Relaxed structures from a DFT study of these cases:
- (cyclopentadienyl)tris(dimethylamido)hafnium adsorbed on bare NiSi(010), in the setting Pnma, whose b is the shortest axis
- the reaction HfCp(NMe2)3 → Hf(C5H5)(NMe2)2* + NMe2* (with further changes of bonds; HfCp(NMe2)3 = (cyclopentadienyl)tris(dimethylamido)hafnium) on bare NiSi(010), in the setting Pnma, whose b is the shortest axis
- the reaction HfCp(NMe2)3 → C11H22HfN3* + H* (by C-H scission; HfCp(NMe2)3 = (cyclopentadienyl)tris(dimethylamido)hafnium) on bare NiSi(010), in the setting Pnma, whose b is the shortest axis
- the reaction HfCp(NMe2)3 → Hf(NMe2)3* + C5H5* (with further changes of bonds; HfCp(NMe2)3 = (cyclopentadienyl)tris(dimethylamido)hafnium) on bare NiSi(010), in the setting Pnma, whose b is the shortest axis

They can include metastable forms and reference structures, such as a clean host or a free molecule. Learned potentials proposed many of the starting structures, and made any amorphous part.

A slab (C11H23HfN3Ni40Si40), relaxed in r2SCAN+rVV10 with the first 32 atoms held:
118
Lattice="10.1792 0 0 0 11.0949 0 0 0 27.5" pbc="T T F"
Si 4.181 0.468 6
Si 9.271 0.468 6
Si 1.636 2.305 6
Si 6.726 2.305 6
Ni 5.048 3.819 6
Ni 10.138 3.819 6
Ni 2.504 4.502 6
Ni 7.593 4.502 6
Si 4.181 6.016 6
Si 9.271 6.016 6
Si 1.636 7.853 6
Si 6.726 7.853 6
Ni 5.048 9.367 6
Ni 10.138 9.367 6
Ni 2.504 10.049 6
Ni 7.593 10.049 6
Ni 2.586 1.046 7.674
Ni 7.676 1.046 7.674
Ni 0.041 1.728 7.674
Ni 5.131 1.728 7.674
Si 3.453 3.242 7.674
Si 8.543 3.242 7.674
Si 0.908 5.079 7.674
Si 5.998 5.079 7.674
Ni 2.586 6.593 7.674
Ni 7.676 6.593 7.674
Ni 0.041 7.276 7.674
Ni 5.131 7.276 7.674
Si 3.453 8.79 7.674
Si 8.543 8.79 7.674
Si 0.908 10.626 7.674
Si 5.998 10.626 7.674
Si 4.174 5.841 9.17
Si 9.275 5.806 9.158
Si 1.643 8.055 9.173
Si 6.693 8.059 9.164
Ni 10.134 3.692 9.342
Ni 2.47 4.395 9.335
Si 4.151 0.593 9.426
Si 9.267 0.568 9.403
Si 1.651 2.175 9.447
Si 6.696 2.201 9.397
Ni 5.018 3.721 9.387
Ni 7.558 4.378 9.378
Ni 4.975 9.502 9.396
Ni 10.121 9.491 9.408
Ni 2.478 10.165 9.396
Ni 7.563 10.163 9.396
Ni 7.666 6.601 10.534
Ni 2.574 6.616 10.564
Ni 0.047 7.229 10.553
Ni 5.084 7.302 10.584
Si 8.512 8.658 10.849
Si 0.885 5.128 10.885
Si 5.946 5.212 10.871
Si 3.349 8.753 11.024
Ni 7.617 1.087 11.189
Ni 0.046 1.648 11.212
Ni 5.062 1.677 11.249
Si 3.436 3.334 11.171
Si 8.704 3.333 11.177
Si 5.928 10.573 11.211
Si 1.17 10.466 11.306
Ni 2.577 1.148 11.363
Si 6.677 2.868 12.372
Ni 7.567 4.984 12.445
Ni 10.111 8.871 12.417
Si 9.216 11.018 12.357
Ni 2.452 4.984 12.524
Si 4.243 6.44 12.502
Si 9.333 6.462 12.535
Si 1.668 7.312 12.511
Si 6.78 7.432 12.48
Ni 7.493 9.656 12.51
Ni 4.954 4.228 12.559
Ni 4.964 8.886 12.605
Si 1.56 2.795 12.698
Ni 10.086 4.275 12.665
Si 4.113 0.013 12.83
Ni 2.454 9.467 13.061
H 6.692 1.231 14.213
H 4.749 2.671 14.313
H 6.522 10.59 14.458
H 0.245 10.986 14.477
N 4.7 0.572 14.58
C 6.159 0.472 14.797
H 3.189 2.048 14.841
H 1.744 0.683 14.914
H 10.121 8.628 14.908
C 4.265 1.93 14.964
N 1.788 9.654 15.028
H 4.686 6.18 15.177
C 1.095 10.939 15.171
H 6.884 7.319 15.315
H 1.304 7.61 15.35
C 0.874 8.602 15.487
H 3.233 7.079 15.554
N 5.01 8.222 15.601
Hf 3.815 9.87 15.617
C 4.292 6.983 15.816
H 6.403 0.613 15.852
H 6.954 8.996 15.855
H 4.542 2.147 15.996
C 6.398 8.063 15.963
H 0.703 11.08 16.185
H 0.621 8.74 16.547
H 4.366 6.648 16.864
H 6.505 7.712 17.003
H 2.647 1.276 17.303
C 3.165 0.359 17.538
H 5.307 0.974 17.561
C 4.568 0.196 17.662
H 1.513 10.004 17.847
C 2.57 10.209 17.824
C 4.832 9.956 18.014
C 3.595 9.278 18.097
H 5.807 9.522 18.168
H 3.455 8.234 18.335

A slab (C11H23HfN3Ni40Si40), relaxed in r2SCAN+rVV10 with the first 32 atoms held:
118
Lattice="10.1792 0 0 0 11.0949 0 0 0 27.5" pbc="T T F"
Si 4.181 0.468 6
Si 9.271 0.468 6
Si 1.636 2.305 6
Si 6.726 2.305 6
Ni 5.048 3.819 6
Ni 10.138 3.819 6
Ni 2.504 4.502 6
Ni 7.593 4.502 6
Si 4.181 6.016 6
Si 9.271 6.016 6
Si 1.636 7.853 6
Si 6.726 7.853 6
Ni 5.048 9.367 6
Ni 10.138 9.367 6
Ni 2.504 10.049 6
Ni 7.593 10.049 6
Ni 2.586 1.046 7.674
Ni 7.676 1.046 7.674
Ni 0.041 1.728 7.674
Ni 5.131 1.728 7.674
Si 3.453 3.242 7.674
Si 8.543 3.242 7.674
Si 0.908 5.079 7.674
Si 5.998 5.079 7.674
Ni 2.586 6.593 7.674
Ni 7.676 6.593 7.674
Ni 0.041 7.276 7.674
Ni 5.131 7.276 7.674
Si 3.453 8.79 7.674
Si 8.543 8.79 7.674
Si 0.908 10.626 7.674
Si 5.998 10.626 7.674
Si 4.174 5.84 9.169
Si 9.274 5.803 9.157
Si 1.642 8.057 9.172
Si 6.693 8.06 9.163
Ni 10.133 3.69 9.342
Ni 2.47 4.396 9.334
Si 4.151 0.594 9.425
Si 9.266 0.569 9.401
Si 1.651 2.175 9.446
Si 6.696 2.201 9.396
Ni 5.018 3.72 9.387
Ni 7.558 4.376 9.382
Ni 4.975 9.503 9.396
Ni 10.121 9.493 9.41
Ni 2.477 10.166 9.398
Ni 7.563 10.163 9.398
Ni 7.666 6.601 10.532
Ni 0.047 7.227 10.549
Ni 2.573 6.616 10.561
Ni 5.083 7.302 10.58
Si 8.513 8.656 10.848
Si 0.886 5.126 10.885
Si 5.945 5.213 10.871
Si 3.348 8.752 11.024
Ni 7.617 1.089 11.187
Ni 0.046 1.646 11.211
Ni 5.062 1.677 11.248
Si 3.437 3.337 11.172
Si 8.712 3.337 11.184
Si 5.93 10.575 11.212
Si 1.175 10.466 11.312
Ni 2.576 1.154 11.361
Si 6.676 2.874 12.363
Ni 7.567 4.989 12.445
Ni 10.112 8.868 12.416
Si 9.216 11.015 12.351
Ni 2.453 4.987 12.524
Si 4.241 6.446 12.501
Si 9.33 6.47 12.534
Si 1.667 7.309 12.51
Si 6.78 7.43 12.48
Ni 7.494 9.652 12.51
Ni 4.953 4.234 12.563
Ni 4.966 8.887 12.601
Si 1.559 2.8 12.698
Ni 10.088 4.287 12.673
Si 4.109 0.012 12.827
Ni 2.457 9.46 13.068
H 6.675 1.294 14.232
H 4.687 2.674 14.289
H 6.545 10.642 14.418
H 0.194 10.91 14.523
N 4.699 0.577 14.575
C 6.16 0.504 14.789
H 1.686 0.662 14.88
H 3.158 2.016 14.867
H 10.158 8.565 14.916
C 4.24 1.927 14.96
N 1.796 9.638 15.034
H 4.784 6.175 15.183
C 1.073 10.906 15.181
H 6.926 7.378 15.301
H 1.365 7.584 15.369
H 3.293 7.023 15.537
C 0.909 8.565 15.498
N 5.029 8.227 15.598
Hf 3.825 9.869 15.612
H 6.401 0.615 15.849
C 4.351 6.966 15.811
H 6.952 9.054 15.847
H 4.539 2.161 15.981
C 6.423 8.106 15.954
H 0.72 11.056 16.209
H 0.649 8.703 16.556
H 4.425 6.639 16.862
H 6.543 7.754 16.992
H 2.623 1.251 17.3
C 3.161 0.346 17.533
H 5.288 1.006 17.549
C 4.567 0.213 17.654
C 2.594 10.183 17.824
H 1.542 9.954 17.851
C 4.861 9.98 18.007
C 3.64 9.275 18.097
H 5.845 9.568 18.161
H 3.524 8.229 18.337

A slab (C11H23HfN3Ni40Si40), relaxed in r2SCAN+rVV10 with the first 32 atoms held:
118
Lattice="10.1792 0 0 0 11.0949 0 0 0 27.5" pbc="T T F"
Si 4.181 0.468 6
Si 9.271 0.468 6
Si 1.636 2.305 6
Si 6.726 2.305 6
Ni 5.048 3.819 6
Ni 10.138 3.819 6
Ni 2.504 4.502 6
Ni 7.593 4.502 6
Si 4.181 6.016 6
Si 9.271 6.016 6
Si 1.636 7.853 6
Si 6.726 7.853 6
Ni 5.048 9.367 6
Ni 10.138 9.367 6
Ni 2.504 10.049 6
Ni 7.593 10.049 6
Ni 2.586 1.046 7.674
Ni 7.676 1.046 7.674
Ni 0.041 1.728 7.674
Ni 5.131 1.728 7.674
Si 3.453 3.242 7.674
Si 8.543 3.242 7.674
Si 0.908 5.079 7.674
Si 5.998 5.079 7.674
Ni 2.586 6.593 7.674
Ni 7.676 6.593 7.674
Ni 0.041 7.276 7.674
Ni 5.131 7.276 7.674
Si 3.453 8.79 7.674
Si 8.543 8.79 7.674
Si 0.908 10.626 7.674
Si 5.998 10.626 7.674
Si 4.165 0.274 9.174
Si 9.271 0.289 9.178
Si 1.623 2.486 9.176
Si 6.733 2.496 9.174
Ni 5.014 3.926 9.356
Ni 10.101 3.934 9.351
Ni 2.471 4.606 9.384
Ni 7.587 4.617 9.351
Si 4.154 6.113 9.404
Si 1.61 7.725 9.438
Si 6.716 7.752 9.414
Ni 5.02 9.255 9.391
Ni 10.116 9.255 9.38
Ni 2.456 9.919 9.39
Ni 7.566 9.941 9.364
Si 9.274 6.151 9.457
Ni 2.565 1.048 10.583
Ni 7.677 1.075 10.591
Ni 0.029 1.716 10.599
Ni 5.126 1.718 10.567
Si 3.413 3.135 10.88
Si 8.51 3.178 10.901
Si 0.849 10.701 10.913
Si 5.973 10.732 10.87
Si 0.9 5.001 11.179
Si 6.105 4.974 11.156
Ni 7.647 6.653 11.231
Ni 5.071 7.215 11.212
Si 3.402 8.811 11.201
Si 8.641 8.876 11.198
Ni 2.52 6.635 11.277
Ni 0.014 7.207 11.376
Si 4.241 0.875 12.501
Si 1.705 1.886 12.533
Ni 5.013 3.339 12.479
Ni 10.083 3.347 12.526
Si 4.14 5.474 12.461
Si 6.643 8.34 12.491
Ni 4.946 9.743 12.53
Ni 2.435 10.492 12.495
Ni 7.558 10.505 12.468
Si 9.339 0.904 12.555
Si 6.801 1.865 12.563
Ni 2.411 4.103 12.573
Ni 7.515 4.072 12.648
Si 9.179 5.528 12.666
Ni 10.08 9.788 12.692
Si 1.58 8.282 12.858
H 2.284 5.663 14.409
H 4.039 7.206 14.425
H 8.226 8.05 14.429
N 1.992 7.759 14.637
H 0.607 6.14 14.667
H 3.769 8.933 14.716
H 2.951 0.22 14.942
H 7.439 10.36 14.948
C 1.634 6.356 14.963
C 3.427 7.929 14.979
H 0.472 1.145 15.293
H 9.399 7.327 15.532
C 8.613 8.093 15.456
C 2.363 0.121 15.844
N 9.125 9.417 15.778
H 8.463 0.307 15.936
C 8.063 10.393 15.853
C 1.058 0.624 16.037
H 1.749 6.177 16.033
H 3.584 7.746 16.047
H 7.808 7.791 16.14
Hf 0.902 9.203 16.136
H 7.411 10.19 16.715
C 2.767 10.575 17.042
H 3.725 10.106 17.212
C 0.653 0.291 17.351
N 0.868 7.855 17.678
H 9.876 0.513 17.8
H 8.962 7.634 17.889
H 2.95 7.994 18.027
C 1.712 10.688 17.977
H 9.898 6.183 18.285
C 9.889 7.282 18.335
H 2.24 6.426 18.416
C 2.058 7.511 18.43
H 1.703 10.29 18.979
H 9.87 7.557 19.4
H 1.969 7.81 19.486

A slab (C11H23HfN3Ni40Si40), relaxed in r2SCAN+rVV10 with the first 32 atoms held:
118
Lattice="10.1792 0 0 0 11.0949 0 0 0 27.5" pbc="T T F"
Si 4.181 0.468 6
Si 9.271 0.468 6
Si 1.636 2.305 6
Si 6.726 2.305 6
Ni 5.048 3.819 6
Ni 10.138 3.819 6
Ni 2.504 4.502 6
Ni 7.593 4.502 6
Si 4.181 6.016 6
Si 9.271 6.016 6
Si 1.636 7.853 6
Si 6.726 7.853 6
Ni 5.048 9.367 6
Ni 10.138 9.367 6
Ni 2.504 10.049 6
Ni 7.593 10.049 6
Ni 2.586 1.046 7.674
Ni 7.676 1.046 7.674
Ni 0.041 1.728 7.674
Ni 5.131 1.728 7.674
Si 3.453 3.242 7.674
Si 8.543 3.242 7.674
Si 0.908 5.079 7.674
Si 5.998 5.079 7.674
Ni 2.586 6.593 7.674
Ni 7.676 6.593 7.674
Ni 0.041 7.276 7.674
Ni 5.131 7.276 7.674
Si 3.453 8.79 7.674
Si 8.543 8.79 7.674
Si 0.908 10.626 7.674
Si 5.998 10.626 7.674
Si 4.172 5.831 9.183
Si 9.269 5.839 9.182
Si 1.634 8.033 9.182
Si 6.725 8.035 9.178
Ni 5.011 9.469 9.34
Si 4.159 0.575 9.427
Si 9.266 0.587 9.443
Si 6.703 2.2 9.419
Ni 5.019 3.711 9.378
Ni 10.126 3.712 9.368
Ni 2.471 4.37 9.4
Ni 7.559 4.397 9.351
Ni 10.104 9.475 9.351
Ni 2.477 10.158 9.374
Ni 7.576 10.158 9.366
Si 1.617 2.173 9.45
Ni 2.583 6.609 10.601
Ni 7.668 6.613 10.598
Ni 0.034 7.267 10.598
Ni 5.124 7.266 10.595
Si 0.876 5.173 10.886
Si 5.966 5.171 10.88
Si 3.428 8.712 10.892
Si 8.505 8.713 10.895
Si 8.6 3.304 11.146
Ni 7.625 1.093 11.237
Si 3.431 3.266 11.215
Si 0.931 10.547 11.17
Si 6.029 10.534 11.155
Ni 2.528 1.095 11.325
Ni 0.013 1.669 11.31
Ni 5.076 1.664 11.253
Ni 2.436 4.924 12.507
Ni 7.559 4.943 12.47
Si 4.232 6.414 12.528
Si 1.715 7.448 12.549
Ni 5.002 8.891 12.521
Ni 10.085 8.902 12.509
Si 6.677 2.783 12.55
Ni 4.96 4.194 12.557
Ni 10.05 4.245 12.58
Si 9.317 6.466 12.553
Si 6.797 7.423 12.57
Ni 7.495 9.647 12.606
Ni 2.422 9.659 12.588
Si 4.143 11.059 12.614
Si 9.182 11.074 12.599
Si 1.543 2.739 12.822
H 0.885 0.264 14.443
H 9.427 1.935 14.473
H 4.676 1.972 14.538
H 9.828 3.653 14.646
N 1.339 2.328 14.702
H 2.564 0.597 14.877
C 10.086 2.639 14.993
C 1.535 0.903 15.056
H 5.32 4.516 15.083
H 0.837 6.393 15.068
H 3.062 7.323 15.289
C 4.654 2.437 15.515
C 5.002 3.775 15.806
C 1.026 5.899 16.028
H 1.268 0.733 16.104
H 9.903 2.582 16.071
H 0.362 5.025 16.074
H 4.325 6.423 16.126
N 2.427 5.52 16.164
C 3.272 6.693 16.163
Hf 2.552 3.527 16.286
C 4.289 1.805 16.73
H 3.99 0.772 16.834
H 0.715 6.575 16.837
H 3.093 7.302 17.062
C 4.829 3.977 17.196
H 4.987 4.901 17.73
C 4.399 2.755 17.769
N 1.4 3.086 17.922
H 2.04 1.075 18.073
H 0.699 5.033 18.338
H 0.377 1.361 18.593
C 1.39 1.79 18.576
H 9.737 3.739 18.736
C 0.622 4.018 18.718
H 4.173 2.59 18.811
H 1.725 1.868 19.622
H 0.97 4.025 19.761

A slab (C11H23HfN3Ni40Si40), relaxed in r2SCAN+rVV10 with the first 32 atoms held:
118
Lattice="10.1792 0 0 0 11.0949 0 0 0 27.5" pbc="T T F"
Si 4.181 0.468 6
Si 9.271 0.468 6
Si 1.636 2.305 6
Si 6.726 2.305 6
Ni 5.048 3.819 6
Ni 10.138 3.819 6
Ni 2.504 4.502 6
Ni 7.593 4.502 6
Si 4.181 6.016 6
Si 9.271 6.016 6
Si 1.636 7.853 6
Si 6.726 7.853 6
Ni 5.048 9.367 6
Ni 10.138 9.367 6
Ni 2.504 10.049 6
Ni 7.593 10.049 6
Ni 2.586 1.046 7.674
Ni 7.676 1.046 7.674
Ni 0.041 1.728 7.674
Ni 5.131 1.728 7.674
Si 3.453 3.242 7.674
Si 8.543 3.242 7.674
Si 0.908 5.079 7.674
Si 5.998 5.079 7.674
Ni 2.586 6.593 7.674
Ni 7.676 6.593 7.674
Ni 0.041 7.276 7.674
Ni 5.131 7.276 7.674
Si 3.453 8.79 7.674
Si 8.543 8.79 7.674
Si 0.908 10.626 7.674
Si 5.998 10.626 7.674
Si 4.173 5.826 9.161
Si 9.271 5.818 9.165
Si 1.615 8.045 9.176
Si 6.715 8.063 9.162
Si 4.181 0.605 9.449
Si 9.254 0.572 9.385
Si 1.641 2.185 9.432
Si 6.698 2.213 9.388
Ni 5.013 3.699 9.393
Ni 10.124 3.7 9.371
Ni 2.467 4.385 9.352
Ni 7.553 4.389 9.368
Ni 5.027 9.509 9.416
Ni 10.079 9.487 9.4
Ni 2.501 10.165 9.363
Ni 7.564 10.169 9.401
Ni 7.663 6.617 10.539
Ni 2.578 6.603 10.567
Ni 0 7.261 10.574
Ni 5.122 7.256 10.57
Si 0.872 5.176 10.876
Si 5.959 5.172 10.869
Si 3.413 8.685 10.866
Si 8.416 8.712 10.999
Ni 7.62 1.148 11.194
Ni 10.166 1.669 11.194
Si 3.504 3.303 11.175
Si 8.556 3.319 11.183
Si 1.028 10.564 11.166
Ni 2.582 1.104 11.294
Si 6.125 10.523 11.271
Ni 5.115 1.648 11.35
Si 9.118 10.958 12.306
Ni 10.143 8.909 12.408
Si 1.545 2.798 12.54
Ni 2.472 4.96 12.476
Ni 7.537 4.981 12.461
Si 9.337 6.434 12.533
Si 1.721 7.389 12.54
Si 6.736 7.383 12.464
Ni 4.998 8.91 12.469
Ni 4.999 4.198 12.578
Ni 10.05 4.227 12.582
Si 4.265 6.42 12.559
Ni 2.449 9.606 12.593
Si 6.701 2.715 12.724
Si 4.161 11.088 12.691
Ni 7.44 9.657 13.033
H 9.146 1.469 14.125
H 4.083 2.4 14.308
H 9.097 3.199 14.441
N 4.227 0.307 14.609
H 2.548 1.592 14.61
N 7.207 2.239 14.588
H 2.389 10.319 14.603
C 8.682 2.227 14.753
H 9.671 8.942 14.831
C 3.604 1.619 14.904
H 7.17 4.334 14.895
H 7.678 7.422 15.135
H 3.814 9.358 15.062
N 7.651 9.533 15.053
Hf 6.402 0.175 15.195
C 3.347 10.338 15.164
H 6.08 8.135 15.323
H 9.459 10.633 15.264
C 6.763 3.433 15.37
H 5.678 3.52 15.372
C 9.066 9.629 15.438
C 7.134 8.262 15.58
H 8.955 2.062 15.799
H 3.664 1.875 15.962
H 3.102 10.532 16.207
H 7.142 3.374 16.39
H 9.216 9.365 16.494
H 7.258 8.209 16.67
C 4.963 0.444 17.503
H 3.891 0.523 17.532
C 7.166 1.002 17.506
C 5.846 1.522 17.499
H 5.561 2.56 17.515
H 5.305 9.337 17.491
C 5.707 10.339 17.48
C 7.075 10.692 17.542
H 8.078 1.574 17.575
H 7.901 10.011 17.634
